At the transition-state theory on r²SCAN+rVV10 level, the reaction O-H* + Ru(cymene)(chd) → O-Ru(cymene)(chd·H)* (Ru(cymene)(chd) = (1,3-cyclohexadiene)(p-cymene)ruthenium) at a full inhibitor layer of acetic acid (bound by AcOH + OH* → C2H3O2* + H2O; 0.7 per nm²) on methylated a-SiO2 representing SiOCH, with surface densities of 2.8 nm⁻² for Si-CH3 and 1.4 nm⁻² for OH (in-plane cell area 1.45 nm², pressure of the gas 10 Pa) (remark: not checked against measurements; from a constrained structure, not a true saddle; one patch of a glass that a learned potential made; the slab may have a lower form; with estimated vibrations) shows an Arrhenius activation energy for reaction from the adsorbed state (250 °C) of 1.91 eV, a log10(A / s⁻¹) for the reaction from the adsorbed state at 250 °C of 11.9, a decadic logarithm of the rate coefficient in s⁻¹ for reaction out of the adsorbed state at 250 °C of -6.6, a log10 of the rate constant of the reverse reaction in s⁻¹ at 250 °C of -0.1 and a log10 of the forward turnover frequency in s⁻¹ at 250 °C, neglecting the reverse reaction of -15.2.
At the transition-state theory on ωB97M-V//r²SCAN+rVV10 level, the reaction O-H* + Hf(MeCp)2Me2 → O-Hf(MeCp)2Me* + CH4 (Hf(MeCp)2Me2 = dimethylbis(methylcyclopentadienyl)hafnium) on OH/NH-covered β-Si3N4(0001), with 6.0 OH nm⁻² and 6.0 NH nm⁻² (in-plane cell area 1.50 nm², pressure of the gas 10 Pa) (remark: r2SCAN+rVV10 missed its lab check on sticking probabilities; the slab has a lower form) shows an Arrhenius activation energy for reaction from the adsorbed state (250 °C) of 0.62 eV, a decadic logarithm of the rate coefficient in s⁻¹ for reaction out of the adsorbed state at 250 °C of 6.4, a log10 of the rate constant of the reverse reaction in s⁻¹ at 250 °C of -12.3 and a log10 of the reaction probability at 250 °C of -4.0.